{"compound": "NaGaTe2", "space_group": "I-42d", "method": "r2SCAN meta-GGA", "E_form [eV per atom]": -0.72}
{"compound": "cubic intermetallic Nb3AuZn", "space_group": "P213", "method": "r2SCAN meta-GGA", "E_form [eV per atom]": -0.13}
{"compound": "Y4Mg3Ir2", "space_group": "P2/m", "method": "DFT-LDA", "E_form [eV per atom]": -0.46}
{"compound": "Li3Nb3TeO12", "space_group": "P1", "method": "r2SCAN meta-GGA", "E_form [eV per atom]": -2.42}